## elementary step CH3NCH2* + * → CH2NCH2* + H* on Cu(111)
r2SCAN+rVV10//rev-vdW-DF2 results
remark: the same calculation in rev-vdW-DF2 missed its lab check
activation energy (E_a) relative to the adsorbed reactant state: 0.99 eV
TS energy vs. gas-phase reactant: 0.00 eV

## cleavage of bromine from surface-bound SiBr2Cl, with SiBrCl and Br both staying adsorbed, on tetragonal MoSi2(112) terminated by silicon
rev-vdW-DF2 results
remark: this method missed its lab check
activation energy (E_a) relative to the adsorbed reactant state: 0.10 eV

## the reaction Ti(N(CH3)2)2(NH)Cl2* → Ti(N(CH3)2)2(NH)Cl* + Cl* on N/Ti-terminated TiN(100)
optB88-vdW//rev-vdW-DF2 results
remark: the same calculation in rev-vdW-DF2 missed its lab check
activation energy (E_a) relative to the adsorbed reactant state: 0.56 eV

## the reaction CH3C(CH2)N* → CH2C(CH2)N* + H* on Ni/Si-terminated NiSi(111)
optB88-vdW//rev-vdW-DF2 results
remark: the same calculation in rev-vdW-DF2 missed its lab check
activation energy (E_a) relative to the adsorbed reactant state: 1.14 eV

## reaction Mo(HN(CH3)2)(N(CH3)2)3(NH)* → Mo(N(CH3)2)3(NH)* + HN(CH3)2* on Mo/N-terminated β-Mo2N(001)
r2SCAN+rVV10//rev-vdW-DF2 results
remark: the same calculation in rev-vdW-DF2 missed its lab check; the barrier may be too low, as DFT didn't follow the whole path; a much lower path may exist; the saddle is mainly another motion than the bond's breaking
activation energy (E_a) relative to the adsorbed reactant state: 1.96 eV

## reaction Ir(Me-amd)* → Ir(CH3NC(CH2)NCH3)* + H* on Si-terminated IrSi(011) (axes b < a < c), Me-amd: N,N'-dimethylacetamidinate
rev-vdW-DF2 results
remark: this method missed its lab check
activation energy (E_a) relative to the adsorbed reactant state: 1.26 eV

## breakdown of Al(CH3)F2 already adsorbed on rhodium (211) into AlF2* and CH3*
rev-vdW-DF2 results
remark: this method missed its lab check
activation energy (E_a) relative to the adsorbed reactant state: 0.00 eV
TS energy vs. gas-phase reactant: -1.86 eV

## breakdown of MoO(C2H4)Cl3 already adsorbed on molybdenum (110) into MoOCl3* and C2H4*
rev-vdW-DF2 results
remark: this method missed its lab check; only an estimate, as no saddle converged
activation energy (E_a) relative to the adsorbed reactant state: 1.19 eV

## elementary step CH2CH(CH2)O* + * → CH2CHCH2* + O* on Ir(211)
optB88-vdW//rev-vdW-DF2 results
remark: the same calculation in rev-vdW-DF2 missed its lab check
activation energy (E_a) relative to the adsorbed reactant state: 0.69 eV

## decomposition SiCl3CH3* → SiCl2CH3* + Cl* over MnP-structured RhSi (011), Si termination, axes b < a < c
r2SCAN+rVV10//rev-vdW-DF2 results
remark: the same calculation in rev-vdW-DF2 missed its lab check
activation energy (E_a) relative to the adsorbed reactant state: 1.19 eV
TS energy vs. gas-phase reactant: 0.66 eV

## elementary step star-C4(ads) → CCC(ads) + C(ads) on the Si termination of TaSi2(10-12), star-C4: three bare carbon atoms around a fourth
optB88-vdW//rev-vdW-DF2 results
remark: the same calculation in rev-vdW-DF2 missed its lab check; the surface itself rearranges
activation energy (E_a) relative to the adsorbed reactant state: 0.83 eV

## MoOCl4(a) → MoCl4(a) + O(a) on the Si-terminated (110) face of Mo3Si
RPBE//rev-vdW-DF2 results
activation energy (E_a) relative to the adsorbed reactant state: 0.45 eV
TS energy vs. gas-phase reactant: -1.19 eV

## Al(CH2CHCH2)(C2H5)2(a) → Al(C2H5)2(a) + CH2CHCH2(a), IrAl(110), Al/Ir termination
RPBE//rev-vdW-DF2 results
activation energy (E_a) relative to the adsorbed reactant state: 0.45 eV
TS energy vs. gas-phase reactant: -0.69 eV

## elementary step CCCHCHCC* → CCHCHCC* + C* on NiAl(110) with mixed Al/Ni termination
optB88-vdW//rev-vdW-DF2 results
remark: the same calculation in rev-vdW-DF2 missed its lab check
activation energy (E_a) relative to the adsorbed reactant state: 1.79 eV

## formation of cyclo[CH(SiI)CHCHCHCH]* and I* from cyclo[CH(SiI2)CHCHCHCH]* on the CoSi(100) facet with Co/Si termination
r2SCAN+rVV10//rev-vdW-DF2 results
remark: the same calculation in rev-vdW-DF2 missed its lab check; a bond is so stretched that an adsorbate may be little more than its pieces; the slab's lower magnetic state isn't used
activation energy (E_a) relative to the adsorbed reactant state: 0.46 eV

## *CH3CH(CH3)NCHCHNC(CH2)CH3 → *CH3CH(CH3)NCHCHNC(CH)CH3 + *H on the Al/Co-terminated CoAl(110) facet
RPBE//rev-vdW-DF2 results
remark: the program warned about an electronic state
activation energy (E_a) relative to the adsorbed reactant state: 0.28 eV
TS energy vs. gas-phase reactant: -1.11 eV

## decomposition of the SiN adsorbate to N and Si adatoms on mixed Al/Sc-terminated Al3Sc(111)
optB88-vdW//rev-vdW-DF2 results
remark: the same calculation in rev-vdW-DF2 missed its lab check
activation energy (E_a) relative to the adsorbed reactant state: 0.83 eV

## H loss from adsorbed cyclopentadienyl to give cyclo[CCHCHCHCH]* and H* on Al-terminated Al3Ta(110)
r2SCAN+rVV10//rev-vdW-DF2 results
remark: the same calculation in rev-vdW-DF2 missed its lab check
activation energy (E_a) relative to the adsorbed reactant state: 1.54 eV

## SiHN(CH3)2(a) → SiN(CH3)2(a) + H(a) on the Si-terminated (111) face of NiSi2
rev-vdW-DF2 results
remark: this method missed its lab check
activation energy (E_a) relative to the adsorbed reactant state: 0.49 eV

## the reaction CH3CH* → CH2CH* + H* on Ni(111)
optB88-vdW//rev-vdW-DF2 results
remark: the same calculation in rev-vdW-DF2 missed its lab check
activation energy (E_a) relative to the adsorbed reactant state: 0.62 eV

## reaction Ni(Me-amd)2* → Ni(CH3NC(CH3)NCH2)(Me-amd)* + H* on Ni-terminated δ-Ni2Si(100) (axes b < a < c), Me-amd: N,N'-dimethylacetamidinate
rev-vdW-DF2 results
remark: this method missed its lab check
activation energy (E_a) relative to the adsorbed reactant state: 0.77 eV
TS energy vs. gas-phase reactant: -3.58 eV

## reaction Al(C2H5)(EtCp)* → Al(EtCp)* + C2H5* on Al-terminated RuAl(100)
RPBE//rev-vdW-DF2 results
activation energy (E_a) relative to the adsorbed reactant state: 0.24 eV

## CH2CCHCHCHCHCC* → CH2CCHCH* + CHCHCC* step on the Si-terminated PtSi(011) surface, indexed with b < a < c
rev-vdW-DF2 results
remark: this method missed its lab check; a much lower path may exist
activation energy (E_a) relative to the adsorbed reactant state: 2.01 eV

## *Hf(NH)I2 → *HfNI2 + *H on the Hf/N-terminated HfN(100) facet
rev-vdW-DF2 results
remark: this method missed its lab check; the program warned about an electronic state; the barrier may be too low, as DFT didn't follow the whole path
activation energy (E_a) relative to the adsorbed reactant state: 0.95 eV